Computed values

We ran r2SCAN on H at an interstitial site in CoGa₂Mg in P2₁/c, No. 14 and found that its single-atom hydrogen binding energy in the host is -0.12 eV, its effective volume of one added hydrogen atom is 2.9 Å^3 and its total magnetic moment of the cell with one extra H atom relative to the pristine cell is 0.95 μ_B.
We ran G0W0 from r2SCAN (with r2SCAN's spin-orbit coupling added) on Mg₃Se₄Zn in I-42m, No. 121 and found that its calculated direct QP gap (G₀W₀+SOC) is 4.00 eV and its lowest direct bandgap relative to the fundamental bandgap (one-shot GW with spin-orbit interaction) is 0.00 eV.
We ran r2SCAN+rVV10 on AsBaGaO in Cmcm, No. 63 and found that its G is 42 GPa and its modulus of elasticity is 103 GPa.
We ran r2SCAN on ScCu2Al in Fm-3m and found that its ΔEf is -0.43 eV per atom.
We ran r2SCAN on Al₂FeOsTa₂ in P2₁/m, No. 11 and found that its G is 110 GPa and its modulus of elasticity is 282 GPa.
We ran r2SCAN on a neutral N vacancy in K2HfZr3N6 in Amm2 and found that its total magnetic moment change ΔM upon vacancy formation is 0.00 μ_B.
When DyO₄Pa in Fd-3m, No. 227 is calculated with r2SCAN, the V/N is 12.9 A^3/atom.
When CaF2-type nickel disilicide (anion: Si) is calculated with r2SCAN, the hydrolysis reaction energy ΔE for SiH₄ generation is -1.63 eV per H₂O.
When I₁₂NiSc₇ in R-3, No. 148 is calculated with HSE06, the calculated E_gap is 0.93 eV.
We ran LDA against the same mixture relaxed again on Hf2Co in Fd-3m (compare: mixture) and found that its LDA decomposition energy (compound minus competing-phase mixture) is -28 meV/atom.
When AlO₁₂ScW₃ in P2₁3, No. 198 is calculated with r2SCAN (remark: with most of the surface rearranged), the flatness of the equilibrium crystal shape is 1, the crystal elongation from the Wulff construction is 1 and the sphericity of the Wulff shape is 0.94.
When K₂PtSb₂ in Cmcm, No. 63 is calculated with r2SCAN+rVV10, the V/N is 31.9 A^3/atom.
When AlCdSbSe in R3m, No. 160 is calculated with r2SCAN+rVV10, the flatness of the equilibrium crystal shape is 1 and the area-weighted mean surface energy from the Wulff construction is 0.61 J/m².
When InRu₂Sm₃ in Cmcm, No. 63 is calculated with rev-vdW-DF2, the D_calc is 9.42 g/cm^3, the energy above the convex hull of competing phases is 101 meV/atom and the density of states at the Fermi level is 0.63 per eV per atom.
When a neutral N vacancy in ScNiBN in P4/nmm is calculated with r2SCAN, the total magnetic moment change ΔM upon vacancy formation is 0.00 μ_B.
When CuLuSe₂ in Pnma, No. 62 is calculated with r2SCAN, the donor level depth EC − ED (hydrogenic model) is 52.5 meV, the effective donor Bohr radius aD is 9.0 Å and the static dielectric constant for point-charge screening is 15.2.